formula, space group, functional, remark, result
monoclinic Ag5Mg2Li5, C2/m, r²SCAN, -, principal EFG component Vzz at the Mg site 0.30 ×10²¹ V/m²; EFG asymmetry (Mg) 0.57; unsigned quadrupole coupling constant (QCC) of Mg 1.46 MHz; highest Mg NQR frequency 0.414 MHz
trigonal V10Ge6C, P-31m, r²SCAN, -, maximum ρλ over the transport axes 18.3 ×10⁻¹⁶ Ω m²; transport spin polarisation 5 %
PaOCl, C2/m, r2SCAN+rVV10, -, number of 3p electrons per chlorine atom in filled states 5.3; centroid of the occupied Cl 3p PDOS (E_VBM = 0) -5.53 eV
tetragonal GaNi14Mo, P4/mmm, r²SCAN, -, average Bader volume per Mo atom 12.7 Å3; average Bader volume per Ni atom 10.8 Å3; average Bader volume per Ga atom 10.8 Å3
tetragonal AgMnLa2N, P4/mmm, r²SCAN, -, unsigned quadrupole coupling constant (QCC) of N 0.112 MHz; highest N NQR frequency 0.084 MHz
orthorhombic Sn2Ga2Sr3, Immm, r²SCAN, "metallic, and in good metals electrons carry most of the heat", K/μ 1.38; longitudinal acoustic velocity 4.00 km/s; transverse elastic wave velocity vt 2.43 km/s; Debye sound velocity vD 2.69 km/s; T_Debye 255 K; minimum phonon thermal conductivity 0.50 W m⁻¹ K⁻¹
monoclinic Zr2Li6O7, C2/c, r²SCAN, -, pressure coefficient of the band gap dE_g/dP 0.2 meV/GPa; calculated band gap volume deformation potential -0.02 eV; calculated rate of change of the minimum vertical gap with the natural logarithm of volume 0.16 eV; bulk modulus of elasticity 117 GPa
rutile nickel fluoride, P42/mnm, r2SCAN+U, -, principal EFG component Vzz at the Ni site -0.96 ×10²¹ V/m²; EFG asymmetry (Ni) 0.01; unsigned quadrupole coupling constant (QCC) of Ni 3.74 MHz; highest Ni NQR frequency 1.87 MHz; principal EFG component Vzz at the F site -9.46 ×10²¹ V/m²; EFG asymmetry (F) 0.42
orthorhombic RuMoTi3, Cmcm, r²SCAN, -, "intraband plasma frequency 3.86 eV; r.m.s. Fermi speed 3.26 ×10⁵ m/s; product of resistivity and mean free path 12.3 ×10⁻¹⁶ Ω m²; ωp,min 3.30 eV; plasma frequency along the direction where it is highest 4.12 eV; best-axis ρλ 10.5 ×10⁻¹⁶ Ω m²"
SrIrGaSn, R3m, r²SCAN, -, Fermi-level density of states g(EF) in the presence of SOC 0.65 per eV per atom
Ca3LaRhO6, R-3c, r²SCAN, -, basal-plane hole effective mass 3.8 m_0; c-axis hole effective mass 2.6 m_0
ScMg5Cu6, Cmmm, r²SCAN, -, R(450 nm) 68 %; R(550 nm) 75 %; R(633 nm) 76 %; R(650 nm) 76 %